## Ag$_2$GeS$_2$Te (space group Imm2), (010)-oriented surface, 17.8 Å film
HSE06 results
CBM depth below vacuum: 4.5 eV

## CrH$_5$Rb$_2$ (space group P4/mmm), neutral Rb vacancy (V$_\text{Rb}$), 32-atom cell
WC results
remark: not the ground state
net μ$_{spin}$ per cell: 11 μB
largest on-site spin moment: 2.536 μB

## Cu$_2$Ge$_3$Sr$_3$ (space group Cmcm), (110)-oriented surface, 7.9 Å film
r2SCAN results
surface energy per unit area: 0.9 J m⁻²

## PtSe$_4$Y$_5$ (space group I4/mmm), (100)-oriented surface, 8.0 Å film
r2SCAN results
surface energy per unit area: 1.1 J m⁻²

## Ge6SSe4Te (space group P3m1), neutral Se-on-Ge antisite (site 6 of 6), 48-atom cell
rev-vdW-DF2 results
net μ$_{spin}$ per cell: 0.044 μB
largest on-site spin moment: 0.022 μB

## cobalt(III) selenide, (0001) film, about 10 Å thick, with Fe for the outermost Co
OFR2 results
remark: doubtful: the cells may differ in a second way, such as a distortion that only some of them made, so their differences needn't come from the stated change
electron work function: 5.1 eV

## Sc3ZrGa12 (space group P4/mmm), neutral Ga vacancy (site 3 of 5), 32-atom cell, from the pure elements
PET-OMAD-S (machine-learned potential) results
defect formation enthalpy ΔH$_f$: 0.8 eV

## AlLiO$_6$Si$_2$ (space group C222), neutral O vacancy (V$_\text{O}$) (3-fold site), 40-atom cell, from the pure elements
SevenNet-l3i5 (machine-learned potential) results
defect formation enthalpy ΔH$_f$: 6.0 eV

## Ge$_2$Ni$_3$ (space group R-3m), (0001)-oriented surface, 12.2 Å film
TASK results
electron work function: 4.5 eV

## CCrN$_4$Ti$_4$ (space group R-3m), neutral Ti on the Cr site (Ti$_\text{Cr}$), 40-atom cell
PBEsol results
N(E) within ~0.4 eV of E$_F$: 0.405 states/eV per atom
spin polarization near E$_F$: -0.23 %
net μ$_{spin}$ per cell: 4.582 μB
largest on-site spin moment: 1.698 μB

## PtAg3 (space group I4/mmm), (100) surface, 4.0 Å film
vdW-DF3-opt1 results
electron work function: 5.0 eV

## Cl$_6$Cu$_2$Mo (space group R3), sheet, 1 layer
vdW-DF2 results
electron work function: 5.9 eV

## ordered InAs$_{0.4}$Sb$_{0.6}$ (space group R-3m)
MACE-MPA-0 (machine-learned potential) results
bulk modulus: 50 GPa

## GaSc$_2$Zn (space group P4/mmm), Ga-site Sn (Sn$_\text{Ga}$), 1 in 8
LDA results
N(E) within ~0.4 eV of E$_F$: 0.663 states/eV per atom

## Au$_2$BaMg$_5$ (space group Immm)
LDA results
N(E) within ~0.2 eV of E$_F$: 0.579 states/eV per atom

## perovskite CrInO$_3$, (100)-oriented surface, 5.4 Å film
PBEsol+DMFT results
remark: not the ground state
largest paramagnetic-state d-shell local moment at long times: 2.872 μB
maximum equal-time d-shell moment: 3.020 μB

## Ni8AgCu4Sn3 (space group Pmmm), In substituting for Sn (site 1 of 2), 1 in 6
LDA results
remark: doubtful: it includes the strain energy of another functional's geometry
energy of substitution: 0.0 eV

## ScHfPt4In2 (space group P-6m2)
rev-vdW-DF2 results
N(E) within ~0.4 eV of E$_F$: 0.513 states/eV per atom

## N$_2$PSbTi$_4$ (space group P-6m2), neutral Ti on the Sb site (Ti$_\text{Sb}$), 32-atom cell, from the pure elements
PET-MAD-S 1.6 (machine-learned potential) results
defect formation enthalpy ΔH$_f$: 0.2 eV

## VP4 (space group C2/m), (001) surface, 19.5 Å film
optB86b-vdW results
N(E) within ~0.2 eV of E$_F$: 0.381 states/eV per atom

## O$_4$Sr$_5$ (space group I4/m)
HSE06 results
theoretical bandgap energy: 0.6 eV

## 4Hb-TaS2 (space group P63/mmc)
HSE06+D3(BJ) results
N(E) within ~0.4 eV of E$_F$: 0.407 states/eV per atom

## MnSn$_2$Y$_6$ (space group P-62m), (10-10)-oriented surface, 7.0 Å film
PBEsol results
surface energy per unit area: 1.1 J m⁻²

## Hg2SeTe (space group I-42d), (110) surface, 6.7 Å film
r2SCAN results
E$_{vac}$ − E$_{VBM}$: 5.3 eV